Simulation summary

Compound & Symmetry & Case & Functional & Remark & net μ_spin per cell [μB] & Maximum site-projected spin moment [μB] \\
\hline
KLaTi2O6 & P4/mmm & Hf substituting for La, 1 in 4 & HSEsol & doubtful & 0.000 & 0.000 \\
ε-molybdenum(VI) oxide & - & F_O defect (site 2 of 3), on 1 of 24 sublattice sites & rVV10 & doubtful: the moment doesn't fit the electron count, so bands are partly filled on this k-mesh & 0.556 & 0.058 \\
8H-silicon carbide & - & P_C defect (site 2 of 4), 3.12% P substitution & PBEsol & doubtful & 0.251 & 0.006 \\
delafossite AgAlO2 & R-3m & Mg substituting for Al, 1 in 7 & PBEsol & - & 1 & 0.080 \\